First-principles data

hydroxylated monoclinic HfO2(-111), with 2.3 terminal OH and 2.3 bridging OH per nm², F atom (bonded to Hf of the surface) of reacted ClF3 (split into ClF2 (on Hf) and F (on Hf)), coverage 0.76 per nm²
functional: r2SCAN ΔSCF on r2SCAN+rVV10 geometries
remark: not checked against measurements; other products may be lower
core-level F 1s binding-energy shift (relative to F bonded to Cl in gaseous ClF3, a mean over 3 such atoms): -4.26 eV
initial-state part of the F 1s shift (relative to F bonded to Cl in gaseous ClF3, a mean over 3 such atoms): -2.72 eV
final-state (screening) part of the F 1s shift (relative to F bonded to Cl in gaseous ClF3, a mean over 3 such atoms): -1.54 eV

initially bare TiN(100), then modified (N replaced by O: 5.6 per nm²), recoil ejection of TiO2 from the surface, kick along the outward normal to the group TiO2 as a whole with ligands that it shared with its neighbours, which has 3 Ti-N and 8 O-Ti bonds to the surface and whose Ti lies 0.27 Å below the highest atom, 0.71 nm² cell at 0 K
functional: DFT-r2SCAN
mean length of its Ti-N bonds to the surface (before the kick): 2.04 Å
mean length of its O-Ti bonds to the surface (before the kick): 2.21 Å
mean Ti-O bond length within the group (before the kick): 2.20 Å
total Bader charge of the group (before the kick): -1.18 e
Bader charge of the kicked Ti (before the kick): 1.68 e
mean Bader charge of the N bonded to it (before the kick): -1.77 e